monoclinic HfO2, complex of W incorporated on the Hf sublattice and C incorporated on the O sublattice (W_Hf–C_O), charge +1, spin 1/2, on the O site with 4 Hf at a mean 2.20 Å, about C1 symmetry, nucleus: Hf with 6 O at 2.03 to 2.23 Å and 1 C at 2.44 Å, 2.44 Å from the atom with the most spin by hybrid DFT (HSE06) (remark: this charge is never the stable one) → site spin magnetisation (Voronoi-cell integration) 0.048 electrons, s-projected spin magnetization within the atom's PAW sphere 0.001 electrons, p-orbital spin population in the atom's PAW sphere 0.004 electrons, Nd↑ − Nd↓ in the atom's PAW sphere 0.033 electrons
HfZrO4 [Pc], Si on Hf's site next to W on Hf's site, polar orthorhombic phase, Hf and Zr in alternate (001) planes, charge -1, spin 3/2, about C1 symmetry, nucleus: Zr with 7 O at 2.05 to 2.28 Å, 3.42 Å from the atom with the most spin by hybrid DFT (HSE06) → site spin magnetisation (Voronoi-cell integration) 0.013 electrons, s-projected spin magnetization within the atom's PAW sphere 0.003 electrons, Nd↑ − Nd↓ in the atom's PAW sphere 0.009 electrons
diamond cubic Si [Fd-3m], Al on Si's site next to Te on Si's site, charge 0, spin 1/2, about C3v symmetry, nucleus: Te with 3 Si at 2.62 Å and 1 Al at 2.69 Å, part of the defect, 2.62 Å from the atom with the most spin by PBEsol on HSE06 geometries (remark: the cell is far too small for this state) → site spin magnetisation (Voronoi-cell integration) 0.028 electrons
4H-SiC [P63mc], Rh incorporated on the Si sublattice (Rh_Si), 4H polytype, charge 0, spin 1/2, on the hexagonal site of Si, about Cs symmetry, nucleus: Si with 4 C at 1.86 to 1.88 Å, 3.12 Å from the atom with the most spin by hybrid DFT (HSE06) → site spin magnetisation (Voronoi-cell integration) 0.025 electrons, s-projected spin magnetization within the atom's PAW sphere 0.002 electrons, p-orbital spin population in the atom's PAW sphere 0.002 electrons, Nd↑ − Nd↓ in the atom's PAW sphere 0.007 electrons
baddeleyite (ZrO2), complex of Ti incorporated on the Zr sublattice and N incorporated on the O sublattice (Ti_Zr–N_O), charge +2, spin 1/2, on the O site with 3 Zr at a mean 2.09 Å, about C1 symmetry, nucleus: Zr with 6 O at 2.05 to 2.27 Å and 1 N at 2.37 Å, 2.37 Å from the atom with the most spin by PBEsol on HSE06 geometries → site spin magnetisation (Voronoi-cell integration) -0.002 electrons
zircon-type HfSiO4, complex of Ti incorporated on the Hf sublattice and F incorporated on the O sublattice (Ti_Hf–F_O), charge -1, spin 1, about Cs symmetry, nucleus: Ti with 7 O at 2.11 to 2.36 Å, part of the defect and with the most spin by hybrid DFT (HSE06) → site spin magnetisation (Voronoi-cell integration) 1.735 electrons, s-projected spin magnetization within the atom's PAW sphere 0.008 electrons, p-orbital spin population in the atom's PAW sphere 0.009 electrons, Nd↑ − Nd↓ in the atom's PAW sphere 1.655 electrons
hexagonal La2O3 [P-3m1], Hf on La's site next to Hf on La's site, charge +1, spin 1/2, about C1 symmetry, nucleus: La with 7 O at 2.39 to 2.63 Å, 4.01 Å from the atom with the most spin by PBEsol on HSE06 geometries (remark: this charge is never the stable one) → site spin magnetisation (Voronoi-cell integration) 0.008 electrons
beta-Si3N4 [P63/m], Si on N's site next to Ti on Si's site, charge +3, spin 1, on the N site with 3 Si at a mean 1.74 Å, about Cs symmetry, nucleus: Si with 3 N at 1.70 to 1.75 Å, 2.71 Å from the atom with the most spin, mean of 2 alike by hybrid DFT (HSE06) → site spin magnetisation (Voronoi-cell integration) 0.047 electrons, s-projected spin magnetization within the atom's PAW sphere 0.002 electrons, p-orbital spin population in the atom's PAW sphere 0.010 electrons, Nd↑ − Nd↓ in the atom's PAW sphere 0.005 electrons